Cu₄ZnLa (space group F-43m); DFT-LDA; theoretical band-gap energy 0.00 eV
Tl3BiTe4 (space group I4/mmm); r2SCAN+SOC; electronic density of states near the Fermi level (within about 0.2 eV) 0.499 states/eV per atom
CaLi₂O₂ (space group P-3m1); r²SCAN; directionally averaged lattice thermal conductivity κ_L at 300 K 10.38 W/(m·K); 300 K lattice thermal conductivity (LTC) transverse to the c axis 10.94 W/(m·K); lattice contribution to the c-axis thermal conductivity at 300 K 9.264 W/(m·K); mean κ_lat of the monoisotopic crystal at T = 300 K 10.52 W/(m·K)
CsTe (space group Pbam); OFR2; theoretical smallest direct gap 1.261 eV
MnNb₃ (space group Cmmm); GGA-PBEsol; minimum optical phonon frequency ω_min at the Γ point (imaginary modes negative) 114.6 cm-1
PrAgO (space group P4/nmm); PBEsol+U; electronic density of states near the Fermi level (within about 0.2 eV) 0.166 states/eV per atom; DOS spin polarization near E_F -21.02 %; maximum atom-resolved spin moment 1.909 μ_B
InGa₂Sb₂ (space group P-3m1); r2SCAN+SOC; E_f 0.00 eV atom⁻¹
PbCoFeMo (space group F-43m); PET-OMat-S (machine-learned potential); bulk modulus B 146 GPa
Sc₂YLi₃S₃Te₃ (space group P31m), biaxial ε_∥ = +1.6%, (10-10) plane; HSE; theoretical band-gap energy 1.92 eV
GaTaO4 (space group Cmmm), +3% uniaxial strain along [100], other dimensions held; r²SCAN; ΔE vs. the undeformed cell 16.73 meV/atom; uniaxial tensile stress (negative in compression) 16.15 GPa
MgCs₂GeCl₆ (space group Fm-3m), in the Cs₂CdGeCl₆ lattice; HSE (remark: without LO-TO splitting); ω_max(Γ) 242 cm-1
Pd (palladium) (space group Fm-3m), under uniaxial strain of +1.6% in the [111] direction; GW (G0W0 from PBEsol); theoretical band-gap energy 0.00 eV; vs lab value: unstrained Pd (Fm-3m): band gap = 0 eV (a metal, no gap)
ZnRb₂GeSe₄ (space group I-42m); r2SCAN+rVV10; volume 27.5 Å³/atom
ZrTe₂S₆ (space group C2/m), (001) biaxial strain, ε_∥ = -3%, ε_⊥ = 0; rVV10; ΔE vs. the undeformed cell 12.82 meV/atom; avg. in-plane stress (+ = tension) -2.978 GPa
MoNb₂Ta₂P₅ (space group P-6m2); GGA-PBEsol; electronic density of states near the Fermi level (within about 0.2 eV) 0.272 states/eV per atom; arithmetic mean of the Voigt and Reuss shear moduli 133.9 GPa; polycrystalline Young's modulus (Hill) 332.1 GPa; elastic modulus C11 313.6 GPa; elastic modulus C12 116.7 GPa; elastic modulus C13 164.7 GPa
ordered SrSe₀.₂₅Te₀.₂₅S₀.₅ (space group Cmmm); GGA-PBEsol; hole effective mass (harmonic mean over directions) 0.402 m_0; arithmetic mean of the Voigt and Reuss shear moduli 28.91 GPa; polycrystalline Young's modulus (Hill) 71.52 GPa; highest Γ-point phonon frequency of the simulation cell 196.9 cm-1; mixing energy relative to Sr₄SeTe₃ and Sr₄SeS₃ in the Cmmm structure 47.20 meV/atom; ν_H 0.237
RuLiF₆ (space group P312); GAM; minimum optical phonon frequency ω_min at the Γ point (imaginary modes negative) 105.9 cm-1
ordered Ga₀.₇₅Al₀.₂₅P₀.₂₅Sb₀.₇₅ (space group Amm2); r²SCAN; mass density 4.901 g cm⁻³; average nearest-neighbour interatomic distance 2.527 angstrom; unit cell dimension a 4.230 angstrom; unit-cell parameter b 8.460 angstrom; c 11.97 angstrom; average distance from the Sb site to its 4 nearest neighbors 2.634 angstrom
Zr2N (space group Pnnm); vdW-DF-cx; volume 15.9 Å³/atom
HfP₂O₆F₂ (space group P-3m1); r2SCAN+D3(BJ); minimum optical phonon frequency ω_min at the Γ point (imaginary modes negative) 24.60 cm-1
ordered Ta₀.₅Nb₀.₅ (space group P2₁/m); AM05; theoretical band-gap energy 0.00 eV
AlMg₂NaS₄ (space group I-42m); r2SCAN+D4; E_f -1.57 eV atom⁻¹
Ca2AuN (space group R3m); GGA-PBEsol; E_f -0.80 eV atom⁻¹
cubic spinel zinc germanate; r²SCAN; mass density 6.148 g cm⁻³; average nearest-neighbour interatomic distance 1.872 angstrom; unit cell dimension a 8.329 angstrom; average distance from the Ge site to its 4 nearest neighbors 1.783 angstrom; vs lab value: Zn2GeO4 (R-3): density = 4.823 g/cm³